Task: estimate the r2SCAN on r2SCAN+rVV10 geometries result for a surface Cu atom (bonded to 7 Cu, and to Al of the adsorbate; level with the adsorbate-free surface's top heavy atom; one of 2 alike) beside the adsorbed product of the step AlMe3 → AlMe2* + Me* on clean Cu(110) (surface coverage 0.93 nm⁻²) (remark: the product may have lower forms).
Answer: Cu Bader charge (ground state) 0.00 e, final-state partial charge on Cu from Bader analysis, including the charge of the core hole 0.49 e and spread of the Cu 2p3/2 initial-state shifts across like atoms (highest minus lowest) 0.12 eV